Calculated properties

[r2SCAN+rVV10] Cl2 F1 Rb1 [P4/mmm, tetragonal], (110)-oriented surface, 8.4 Å film: ionisation energy = 6.41 eV
[GGA-PBEsol] Cu1 Pd7 [Fm-3m, cubic]: length of lattice vector a = 7.690 Å
[PBEsol+DMFT] Mn1 Ni3 [R-3m, rhombohedral], (0001)-oriented surface, 10.1 Å film: largest screened d-shell local moment in the paramagnetic phase = 3.683 μ_B, instantaneous d-shell moment (maximum over sites) = 3.803 μ_B
[r²SCAN] Bi2 Pd5 [P-1, triclinic]: length of lattice vector a = 5.855 Å, lattice parameter b = 6.809 Å, c-axis length = 7.715 Å